Calculated properties

With DFT (r2SCAN), we obtain for the (100) surface plane of orthorhombic indium selenide (In3Se2) (space group Fdd2) (film 6.1 angstroms in thickness) a density of states within about 0.2 eV of the Fermi energy of 0.377 states/eV per atom.
Calculations on Pt2Sn3 (space group R-3c) with mBEEF (remark: doubtful) yield a density of states within about 0.2 eV of the Fermi energy of 0.327 states/eV per atom.
Calculations on the (100) surface plane of orthorhombic scandium zirconium oxide (Sc2ZrO) (space group Cmmm) (film 9.5 angstroms in thickness) with DFT-PBEsol yield a density of states within about 0.2 eV of the Fermi energy of 1.105 states/eV per atom.
Calculations on the (100) surface plane of monoclinic calcium palladium antimonide (Ca2Pd6Sb) (space group C2/m) (film 19.0 angstroms in thickness) with r2SCAN-L yield a density of states within about 0.2 eV of the Fermi energy of 0.469 states/eV per atom.
Calculations on CoV (space group Pm-3m) with optB86b-vdW+SOC yield a density of states within about 0.2 eV of the Fermi energy of 1.105 states/eV per atom, a maximum local spin moment of 1.195 Bohr magnetons and a maximum absolute site-resolved orbital moment m_orb of 0.040 Bohr magnetons.
With DFT (r2SCAN), we obtain for a (100)-cut slab of LaCoPO (approximately 10 Å thick, with Y on the outermost La sites) (remark: doubtful) a density of states within about 0.2 eV of the Fermi energy of 0.267 states/eV per atom.
Calculations on a free-standing 2D crystal of monoclinic AgSeO3 (space group P21/m) (layer count 1) with rVV10 yield a density of states within about 0.2 eV of the Fermi energy of 0.632 states/eV per atom.
With r2SCAN+rVV10, we obtain for the (0001) surface plane of rhombohedral Fe4Co3 intermetallic (space group R-3m) (film 11.3 angstroms in thickness) a density of states within about 0.2 eV of the Fermi energy of 0.400 states/eV per atom, a spin polarisation of the electronic states near the Fermi level of -46.37 % and a maximum local spin moment of 3.269 Bohr magnetons.
Calculations on a (110)-cut slab of ordered Mg0.8Zn0.2Ag (thickness t ≈ 9 Å) with DFT (r2SCAN) (remark: doubtful) yield a density of states within about 0.2 eV of the Fermi energy of 0.348 states/eV per atom.
Calculations on the (111) surface of CmPd3 (space group Pm-3m) (9.4 Å film) with DFT (r2SCAN) (remark: not the ground state) yield a density of states within about 0.2 eV of the Fermi energy of 0.324 states/eV per atom, a spin polarisation of the electronic states near the Fermi level of 22.27 % and a maximum local spin moment of 6.588 Bohr magnetons.
Calculations on the (110) surface plane of cubic NbNiSn intermetallic (space group F-43m) (film 6.3 angstroms in thickness) with optB86b-vdW yield a density of states within about 0.2 eV of the Fermi energy of 0.638 states/eV per atom.
With rev-vdW-DF2, we obtain for MnP-type WP (space group Pnma) a density of states within about 0.2 eV of the Fermi energy of 0.394 states/eV per atom.
Calculations on tetragonal Ti2NiAl intermetallic (space group I4/mmm) with HSEsol yield a density of states within about 0.2 eV of the Fermi energy of 0.657 states/eV per atom.
With TM, we obtain for RuWO5 (space group Amm2) a density of states within about 0.2 eV of the Fermi energy of 0.246 states/eV per atom.
Calculations on the (100) surface plane of orthorhombic Ir2Ni intermetallic (space group Immm) (film 12.1 angstroms in thickness) with EV93 yield a density of states within about 0.2 eV of the Fermi energy of 1.388 states/eV per atom.
With DFT (r2SCAN), we obtain for tetragonal MgRuGa intermetallic (space group I4mm) a density of states within about 0.2 eV of the Fermi energy of 0.425 states/eV per atom and a mean Fermi velocity ⟨v_F⟩ of 4.606 10⁵ m/s.
Calculations on monoclinic cesium platinum oxide (Cs4PtO4) (space group C2/m) with DFT (LDA) yield a density of states within about 0.2 eV of the Fermi energy of 1.255 states/eV per atom.
Calculations on a (110) film of NbPt4Pd2 (about 11 Å thick (on the ordered crystal's own axes)) with DFT-PBEsol yield a density of states within about 0.2 eV of the Fermi energy of 0.730 states/eV per atom.
With WC, we obtain for the (001) surface plane of orthorhombic MoCo2 intermetallic (space group Cmcm) (film 8.2 angstroms in thickness) a density of states within about 0.2 eV of the Fermi energy of 1.302 states/eV per atom, a spin polarisation of the electronic states near the Fermi level of -19.71 % and a maximum local spin moment of 0.934 Bohr magnetons.
Calculations on a (100)-cut slab of ZrPd2Al5 intermetallic (about 10 Å thick, orientation given in the ordered crystal's axes, with indium in place of the outermost aluminum) with BEEF-vdW (remark: doubtful) yield a density of states within about 0.2 eV of the Fermi energy of 0.427 states/eV per atom.
Calculations on the (100) surface plane of orthorhombic Mn3Ga2Al intermetallic (space group Cmmm) (film 3.8 angstroms in thickness) with DFT-PBEsol yield a density of states within about 0.2 eV of the Fermi energy of 1.262 states/eV per atom, a spin polarisation of the electronic states near the Fermi level of -57.95 % and a maximum local spin moment of 3.124 Bohr magnetons.
With optB88-vdW, we obtain for the (010) surface plane of monoclinic YScMn2CSi2 (space group Cm) (film 7.4 angstroms in thickness) a density of states within about 0.2 eV of the Fermi energy of 0.710 states/eV per atom, a spin polarisation of the electronic states near the Fermi level of 0.48 % and a maximum local spin moment of 2.727 Bohr magnetons.
With r2SCAN+D3(BJ), we obtain for monoclinic HfTaS3Se (space group Pm) a density of states within about 0.2 eV of the Fermi energy of 0.339 states/eV per atom.
Calculations on trigonal lutetium tin chloride (Lu2SnCl2) (space group P-3m1) with LDA (VWN)+SOC yield a density of states within about 0.2 eV of the Fermi energy of 0.222 states/eV per atom.